First-principles data

Within r2SCAN+rVV10, GeAs2S6 [R3] is found to have a bulk elastic modulus of 25 GPa.

CsNiAsO4 [R-3] was studied in r2SCAN+U, where its volume equals 17 Å3/atom.

Experiment gives Ga2S3 (Cc) a band gap of 3.2 eV. monoclinic Ga2S3 was studied in G0W0@r2SCAN, where its G₀W₀ onset energy for fast impact ionization by hot electrons equals 7.36 eV, its calculated G₀W₀ QP energy gap taken as input to the ionization rates equals 3.35 eV, its onset of fast hole impact ionization (II) in one-shot GW equals 6.5 eV and its electron lifetime τ(Ec + 15 eV) from G_0W_0 equals 0.65 fs.

Within r2SCAN, RuBa3O6 [P21/c] is found to have a maximum local magnetic moment of 1.05 μB, a magnetisation μ0M of 0.00 T and an energy advantage of parallel spin alignment over the best alternative arrangement of -1 meV per magnetic atom.

FeTi3 [Immm] was studied in r2SCAN, where its magnetic moment equals 0.1 Bohr magnetons per atom.

Within r2SCAN+rVV10, La4GeTe3 [Pm-3m] is found to have a G of 32 GPa and an E of 82 GPa.

The (110) surface of Ba3HfTa4O15 [Pc] was studied in r2SCAN, where its surface energy σ equals 1.2 J/m2.

ordered Sn0.25Ge0.5Si0.25 [I-42d] was studied in r2SCAN, harmonic, where its maximum phonon energy ħω_max (r²SCAN) equals 392 1/cm, its lowest cell-doubling phonon frequency (r2SCAN, negative if imaginary) equals 57 1/cm, its high-to-low edge ratio of the lowest-lying vibrational band gap at the r2SCAN level (1 if no gap opens) equals 1.48 and its harmonic vibrational heat capacity per unit volume at 298 K calculated with r2SCAN equals 1.52 MJ/(m³·K).

Within r2SCANh, TiIn2O5 [Pnma] is found to have a ΔHf of -2.4 eV/atom.

SnCuCa [P63/mmc] was studied in r2SCAN, from the Fermi surface, where its average plasma frequency ωp equals 5.19 eV.

TiZr3Sr4O12 [P4/mmm] was studied in r2SCAN, where its ΔHf equals -3.5 eV/atom.

Sn3GaBa2 [P3m1] was studied in r2SCAN, where its magnetic moment equals 0.0 Bohr magnetons per atom.

Within HSE06, MgSnB2O6 [R-3] is found to have a calculated energy gap of 5.9 eV.

Within r2SCAN, La5As4S [Immm] is found to have a bulk elastic modulus of 72 GPa.

Within Boltzmann equation in r2SCAN, In5As3S3 [Cm] (temperature: 300) is found to have an average lattice thermal conductivity at 300 K (r2SCAN) of 6.9 W m⁻¹ K⁻¹, a lattice thermal conductivity along the least conductive direction at 300 K (BTE, r2SCAN) of 6.04 W m⁻¹ K⁻¹, a max/min LTC anisotropy at 300 K (DFT-r2SCAN + BTE) of 1.24, a ⟨Γ/ω⟩ (phonon BTE, r2SCAN, 300 K) of 1.26 % and a r2SCAN BTE coherent share of κ_lat at 300 K of 1.10 %.

Y2PdSb2 [P63mc] was studied in r2SCAN+rVV10, where its volume equals 25 Å3/atom.